r2SCAN+rVV10 predicts that C17H17FO2 [P-1] has a m*h,a of 1.9 m_0.

r2SCAN+rVV10 gives monoclinic thallium indium iodide (Tl2In3I5) [C2/m] a hole mass along the b-axis of 0.32 m_0, a hole effective mass mh* at 8° from the (001) normal of 0.33 m_0 and an effective hole mass along a direction 8° from the a axis of 0.37 m_0.

r2SCAN meta-GGA predicts that RbPtIrO6 [P312] has a hole effective mass mh* in the (001) plane of 18 m_0 and an effective mass of holes in the c direction of 5.8 m_0.

r2SCAN+rVV10 predicts that monoclinic C8H15Cl3HgN2 [Cc] has a mh* (2° from c) of 2.4 m_0, a hole mass along the b-axis of 25 m_0 and a hole effective mass at 2° from the normal to the bc plane of 27 m_0.

r2SCAN+rVV10 predicts that orthorhombic barium aluminum telluride (BaAl4Te7) [Pmn2_1] has a hole mass along the b-axis of 0.56 m_0, a m*h,a of 4.3 m_0 and an effective mass of holes in the c direction of 6.4 m_0.

r2SCAN meta-GGA predicts that K3PaF8 [I4/mmm] has a hole effective mass mh* in the (001) plane of 10 m_0 and an effective mass of holes in the c direction of 40 m_0.

r2SCAN meta-GGA gives tetragonal GeOSe [P-4] a hole effective mass mh* in the (001) plane of 0.84 m_0 and an effective mass of holes in the c direction of 19 m_0.

r2SCAN meta-GGA gives CaGeO3 wollastonite [P-1] a mh* (6° from c) of 5.8 m_0 and an effective mass of holes at 11° to the ac-plane normal of 18 m_0.

r2SCAN meta-GGA gives orthorhombic Pr3SbO7 [Cmcm] a hole mass along the b-axis of 1.0 m_0, a m*h,a of 2.5 m_0 and an effective mass of holes in the c direction of 5.6 m_0.

r2SCAN+rVV10 gives tetragonal rubidium aluminum bromide (Rb2AlBr5) [I4mm] a hole effective mass mh* in the (001) plane of 1.4 m_0 and an effective mass of holes in the c direction of 28 m_0.

r2SCAN meta-GGA gives monoclinic CdNaSbS3 [C2/c] a hole effective mass at 16° from the normal to the bc plane of 1.2 m_0, a hole mass along the b-axis of 1.6 m_0 and a mh* (16° from c) of 2.0 m_0.

r2SCAN meta-GGA gives PrYCu2O4 [P-3m1] a hole effective mass mh* in the (001) plane of 4.0 m_0 and an effective mass of holes in the c direction of 3.1 m_0.

r2SCAN+rVV10 predicts that orthorhombic CH2N5Rb [Pnma] has a m*h,a of 8.5 m_0, an effective mass of holes in the c direction of 15 m_0 and a hole mass along the b-axis of 18 m_0.

r2SCAN+rVV10 predicts that monoclinic AlGa2AsSe3 [Cm] has a hole mass along the b-axis of 0.31 m_0, an effective hole mass along a direction 2° from the a axis of 2.4 m_0 and a hole effective mass mh* at 2° from the (001) normal of 10 m_0.

r2SCAN+U gives monoclinic Ge2VO6 [C2/c] a hole mass along the b-axis of 3.8 m_0, a mh* (23° from c) of 9.5 m_0 and a hole effective mass at 23° from the normal to the bc plane of 27 m_0.

r2SCAN meta-GGA gives monoclinic potassium barium lead fluoride (K2BaPbF8) [P2/m] a mh* (5° from c) of 2.7 m_0 and a hole effective mass at 5° from the normal to the bc plane of 13 m_0.

r2SCAN+rVV10 predicts that RbKSiTe2S [C2/m] has a hole mass along the b-axis of 1.0 m_0, a hole effective mass mh* at 16° from the (001) normal of 1.6 m_0 and an effective hole mass along a direction 16° from the a axis of 2.6 m_0.

r2SCAN meta-GGA predicts that CaIrTeO6 [P-31c] has a hole effective mass mh* in the (001) plane of 2.3 m_0.

r2SCAN+U gives alpha-ferric oxyhydroxide a hole mass along the b-axis of 0.71 m_0, a m*h,a of 2.8 m_0 and an effective mass of holes in the c direction of 4.1 m_0.

r2SCAN+rVV10 gives LiRaSb [P63/mmc] a hole effective mass mh* in the (001) plane of 0.49 m_0 and an effective mass of holes in the c direction of 0.60 m_0.

r2SCAN meta-GGA predicts that CsPd2F5 [Imma] has a m*h,a of 0.51 m_0, an effective mass of holes in the c direction of 14 m_0 and a hole mass along the b-axis of 21 m_0.

r2SCAN meta-GGA predicts that tetragonal barium molybdenum oxide (Ba2MoO5) [I4mm] has a hole effective mass mh* in the (001) plane of 9.3 m_0 and an effective mass of holes in the c direction of 36 m_0.

r2SCAN meta-GGA predicts that tetragonal AcLaO2Se [I4mm] has a hole effective mass mh* in the (001) plane of 0.63 m_0 and an effective mass of holes in the c direction of 2.9 m_0.

r2SCAN+rVV10 predicts that In2GaAlTe4 [C2] has a hole mass along the b-axis of 0.61 m_0, a hole effective mass at 2° from the normal to the bc plane of 0.79 m_0 and a mh* (2° from c) of 0.95 m_0.

r2SCAN+rVV10 predicts that tetragonal calcium lead tin telluride (Ca2PbSnTe4) [I4/mmm] has a hole effective mass mh* in the (001) plane of 0.080 m_0 and an effective mass of holes in the c direction of 0.15 m_0.

r2SCAN meta-GGA gives trigonal cesium iridium silver hydride (Cs2IrAgH6) [P-3m1] an effective mass of holes in the c direction of 3.5 m_0.

r2SCAN meta-GGA predicts that delafossite AlAuO2 [R-3m] has a hole effective mass mh* in the (001) plane of 0.42 m_0 and an effective mass of holes in the c direction of 1.6 m_0.

r2SCAN meta-GGA gives rhombohedral BaSiB2O6 [R-3] a hole effective mass mh* in the (001) plane of 3.9 m_0 and an effective mass of holes in the c direction of 3.2 m_0.

r2SCAN+rVV10 gives tetragonal neptunium pentachloride [I4/m] an effective mass of holes in the c direction of 24 m_0.

r2SCAN+rVV10 predicts that Rb2SrZrSe4 [P2/m] has a hole mass along the b-axis of 0.29 m_0, an effective hole mass along a direction 3° from the a axis of 0.89 m_0 and a hole effective mass mh* at 3° from the (001) normal of 2.5 m_0.

r2SCAN+U predicts that monoclinic niobium vanadium oxide (NbV3O8) [Cm] has a hole effective mass mh* at 24° from the (001) normal of 19 m_0, an effective hole mass along a direction 24° from the a axis of 30 m_0 and a hole mass along the b-axis of 47 m_0.

r2SCAN+rVV10 gives NaCaNpBr6 [P-31c] a hole effective mass mh* in the (001) plane of 30 m_0.